formula & system & method & remark & result \\
\hline
AlN(10-10) passivated by one OH on each outermost Al and one H on each outermost N, with 6.5 HCl per nm² adsorbed & 0.93 nm^2 surface supercell & r2SCAN+rVV10 & a rebuilt layer, which a real surface needn't reach; the starting surface has a lower form & mean Bader charge before the modification (surface N bonded to 1 H of the added atoms) -2.50 e; mean Bader charge after the modification (surface N bonded to 1 H of the added atoms) -2.08 e; mean length of the intact back bonds to Al before the modification (surface N bonded to 1 H of the added atoms) 1.883 Å; mean length of the intact back bonds to Al after the modification (surface N bonded to 1 H of the added atoms) 1.907 Å \\
clean W(110) surface after uptake of 3.5 Br atoms/nm² & 0.85 nm^2 surface supercell & r2SCAN+rVV10 & - & mean Bader charge before the modification (surface W bonded to 1 Br of the added atoms) -0.07 e; mean Bader charge after the modification (surface W bonded to 1 Br of the added atoms) 0.10 e; mean length of the intact back bonds to W before the modification (surface W bonded to 1 Br of the added atoms) 2.717 Å; mean length of the intact back bonds to W after the modification (surface W bonded to 1 Br of the added atoms) 2.729 Å \\